Calculated properties

At the r²SCAN level, Ti4IrCu in P4/mmm shows a density of electronic states g(E) within roughly 0.2 eV on either side of the Fermi level of 0.501 states/eV per atom.
At the r2SCAN+rVV10 level, ZnNiP in I4/mmm shows a formation enthalpy of -0.36 eV atom⁻¹.
At the TASK level, Y3CuSnSe7 in P6_3 shows a theoretical energy band gap of 1.67 eV.
According to r²SCAN, Ca2GaIO6 in R3 has a formation enthalpy of -1.94 eV atom⁻¹.
According to HSE, CdZn4S2Te3 in R3m (+1.6% biaxial strain in the (10-10) plane) (remark: without LO-TO splitting) has an ω_max(Γ) of 313 cm⁻¹.
At the rMS-RPBEl level, SrPtMg2Si in I4mm shows a density of electronic states g(E) within roughly 0.2 eV on either side of the Fermi level of 0.381 states/eV per atom.
According to WC, Sc2Se2Te in Immm (remark: doubtful: it includes the strain energy of another functional's geometry) has a formation enthalpy of -1.54 eV atom⁻¹.
At the DFT-LDA level, NaBiSn2O6 in Imm2 (remark: doubtful: it includes the strain energy of another functional's geometry) shows a formation enthalpy of -1.88 eV atom⁻¹.
According to r²SCAN, Nb6AlIn2C3 in Cm has an average distance between In and its 12 nearest neighbours of 3.068 Å and an average distance between Al and its 12 nearest neighbours of 3.062 Å.
At the RS-DDH level, Sr2GeO4 in I4/mmm shows a theoretical E_g^dir of 5.885 eV.
According to revTPSS, SnCoGe in F-43m has a V/N of 16.5 Å^3/atom.
According to SOGGA, MgCoO2 in P4/mmm (remark: not the ground state; without LO-TO splitting) has an ω_max(Γ) of 499 cm⁻¹.